- ordered In1.5Al0.5O3 (R3, No. 146): mBJ (remark: doubtful) hole mass (harmonic mean over directions) 2.788 m_e
- Ga2AlAs3 (Cm, No. 8), Cm chemical order, 50% hetero-pairs: SevenNet-0 (machine-learned potential) bulk modulus 61 GPa
- Mn2P2O7 (P2_1/c, No. 14): GGA-PBEsol (remark: not the ground state) largest spin moment on one atom 4.484 μB
- Mn6InO8 (R-3m, No. 166): r²SCAN net magnetic moment 1.76 μB per atom